Within r²SCAN, Ge-doped wurtzite Zn₀.₆₇Mg₀.₃₃O with Ge on 2.08% of cation sites and charge-compensating vacancies on 2.08% of cation sites (stress-free, one Zn₃₀Mg₁₆GeO₄₈ SQS, homogeneous ferroelectric reversal along the path through the layered-hexagonal nonpolar reference) (remark: not checked against measurements) is found to have a ferroelectric switching barrier of 46.0 meV per formula unit, an energy difference between the reversed and initial states at fixed dopant positions of 4.7 meV per formula unit and a P_s along c (ΔP/2) of 80.4 μC/cm².

the surface reaction CH₂NCH₂_ads → CH₂NCH_ads + H_ads on NiSi(111), Ni/Si termination was studied in harmonic transition-state theory on r²SCAN+rVV10//rev-vdW-DF2 (remark: the same calculation in rev-vdW-DF2 missed its lab check on barriers), where its base-10 logarithm of the forward reaction rate constant in s⁻¹ at 200 °C equals 1.6, its base-10 logarithm of the forward reaction rate constant in s⁻¹ at 300 °C equals 3.7, its base-10 logarithm of the forward reaction rate constant in s⁻¹ at 400 °C equals 5.1 and its log10 k_b (s⁻¹ per site, unit coverages) at 300 °C equals 3.1.

TiCl4 adsorbed on hydroxylated monoclinic ZrO2(-111), with 4.5 bridging OH per nm² (coverage 0.75 per nm², intact) was studied in rev-vdW-DF2//r²SCAN+rVV10 (remark: not checked against measurements; a bond of the surface opens), where its E_slab+ads − E_slab − E_ads,free equals -2.38 eV.

Within DD-PBE0, one absorbed water molecule (undissociated or split into a hydroxyl pair) in an amorphous oxide with cation ratio In:Ga:Zn = 3:2:1 (at a site beside a void where it rests at charge 0 as two hydroxyls, with O bonded to In at 2.11 Å, In at 2.14 Å, and O bonded to Zn at 1.99 Å, In at 2.06 Å, Fermi level at the conduction band minimum, against water vapour) (remark: a learned potential made the glass; not checked against measurements, and a related check on crystals missed; without dispersion; one site in one model) is found to have an energy required to form the defect in charge state 0 of -0.92 eV.

Within HSE06 on r²SCAN geometries, an In atom (bonded to 5 O and 1 H; to 6 O without the defect; 1.96 Å from the defect) at an O vacancy holding one H (charge +1; as H on metal; the missing O was bonded to 2 In and 1 Zn; nearest metals In at 2.1 Å, In at 2.1 Å, Zn at 2.7 Å, Zn at 3.6 Å and Zn at 3.6 Å) in low-density amorphous InGaZnO₄ (5.53 g/cm³) (remark: such values missed their lab check, which had only other elements; a learned potential made the glass) is found to have a C_Q(¹¹⁵In) of -123 MHz.

Within r²SCAN, polar orthorhombic (Pca21) Hf₀.₇₅Zr₀.₂₅O₂ with Sr on 3.12% of the cation sites and compensating vacancies on 1.56% of the O sites (zero stress, one Hf₂₃Zr₈SrO₆₃ special quasirandom structure (SQS)) is found to have a ⟨ε^S⟩, static relative permittivity of 22.7, a clamped static relative permittivity along a (long axis) of 20.2, a low-frequency dielectric constant along [010], clamped cell of 24.0 and a static dielectric constant parallel to the polarization axis c at constant strain of 24.0.

AuCu3-type ScPd₃ was studied in r²SCAN + spin-orbit coupling (remark: not checked against measurements), where its ballistic conductance per unit area across the (001) plane equals 0.576 ×10¹⁵ S/m², its ballistic conductance per unit area across the (110) plane equals 0.619 ×10¹⁵ S/m², its ballistic conductance per unit area across the (111) plane equals 0.649 ×10¹⁵ S/m² and its average Sharvin conductance per unit area over all plane orientations equals 0.618 ×10¹⁵ S/m².

Within transition-state theory with Eckart tunneling on ωB97M-V//ωB97X-D3(BJ), the gas-phase reaction MoOCl4 + C6H5OH → Mo(OC6H5)(OH)Cl4 (second reactant: a molecular model of a phenolic hydroxyl; surface modeled: an oxidised carbon mask, or a resist) (remark: not checked against measurements) is found to have a log10 of the fraction of collisions leading to reaction at 100 °C (high-pressure limit) of -21.4, a log10 of the fraction of collisions leading to reaction at 200 °C (high-pressure limit) of -18.3, a log10 of the fraction of collisions leading to reaction at 300 °C (high-pressure limit) of -16.2 and a log10 of the fraction of collisions leading to reaction at 400 °C (high-pressure limit) of -14.8.